First-principles data

optB88-vdW//rev-vdW-DF2 gives SiCl3CH3 adsorbed on C49 TiSi2(021) with Si termination (a < c < b setting) (remark: the same calculation in rev-vdW-DF2 missed its lab check on binding energies) a Gibbs free energy change on adsorption (harmonic) at 200 °C and 10 Pa of 0.71 eV, a Gibbs free energy change on adsorption (harmonic) at 300 °C and 10 Pa of 0.95 eV and a Gibbs free energy change on adsorption (harmonic) at 400 °C and 10 Pa of 1.18 eV.

HSE06 on r2SCAN geometries gives an In atom (bonded to 5 O; 3.96 Å from the defect) at an O vacancy (charge 0; the missing O was bonded to 3 In and 1 Ga; nearest metals Ga at 1.4 Å, In at 1.8 Å, In at 2.3 Å, In at 2.9 Å and Ga at 3.7 Å) in a-In–Ga–Zn–O with cation ratio In:Ga:Zn = 3:2:1 (remark: such values missed their lab check, which had only other elements; a learned potential made the glass; the structure isn't a minimum in HSE06) a QCC C_Q for In-115 of 231 MHz.

RPBE + dilute-defect thermodynamics predicts that iridium monosilicide (IrSi) [Pnma] (Ir-rich by 0.2 at.%) (remark: the same calculation in r2SCAN missed its lab check on diffusion in compounds; the perfect crystal would probably distort at 0 K; the crystal distorts easily, so it may depend on the cell; may not be converged with the cell's size) has an effective activation energy for diffusion via Si vacancies along the b axis at 300 °C (formation + migration) of 1.95 eV, an effective activation energy for diffusion along b via the Ir antisite-vacancy pair at 300 °C (formation + migration) of 1.07 eV, an apparent activation energy for b-axis diffusion at 300 °C, Ir interstitial mechanism, formation plus migration of 2.62 eV and an apparent activation energy for b-axis diffusion at 300 °C, Si interstitial mechanism, formation plus migration of 4.28 eV.

r²SCAN predicts that Ga on Ge's site next to interstitial H in rutile GeO2 [P42/mnm] (charge 0, C1 symmetry, local vibrational mode: the 3rd highest of 3, a bend or wag of H across its bond to O) (remark: may lie within the host's longitudinal optical band) has a harmonic vibrational wavenumber of 876 cm^-1.

r2SCAN+rVV10 gives the reaction Mo(MeCp)(CO)2(NO) → C8H6MoNO3* + H* (by C-H scission; Mo(MeCp)(CO)2(NO) = dicarbonyl(methylcyclopentadienyl)(nitrosyl)molybdenum) on Co (0001), bare (surface cell area 0.84 nm²) (remark: not checked against measurements; other bonds change too) a reaction energy with the products still adsorbed, referenced to the separated reactants of -2.23 eV.

r2SCAN (VASP) predicts that selenium replacing arsenic at the intrinsic stacking fault on the (111) plane in indium(III) arsenide (InAs) [F-43m] (q = +1) has a Q_Bader(Se), site nearest the fault plane of -0.8 e, a minimum Se–In separation for the site nearest the fault plane of 2.771 Å, an off-center displacement of Se at the site closest to the fault plane of 0.00 Å, a Bader charge of Se far from the fault of -0.8 e, a distance from Se to its nearest In neighbor in the bulk-like region far from the fault of 2.769 Å and a Se off-site displacement (far from the fault plane) of 0.00 Å.

rev-vdW-DF2 gives an antiparallel bilayer of boron phosphide on MoS2 in AbA Ac stacking (sites labeled bottom to top, uppercase for anions and lowercase for cations, strained to the same lattice parameter) (remark: not checked against measurements; sensitive to the choice of valence shells) an energy relative to AbA Ba stacking of 25.35 meV per unit cell and an interlayer distance between facing atomic planes of 3.643 Å.

B3LYP-D4/C-PCM with no outer waters gives the [Cu(C6H4NO2)(H2O)4]⁺ cation in water (octahedral, doublet, ligand bound by 1 carboxyl O and 1 ring N; ligand, in any protonation state: picolinate) an O–H bond length for the most positively charged H of 0.972 Å, a zero-point vibrational energy of 498.3 kJ/mol and a coordination number of Cu of 6.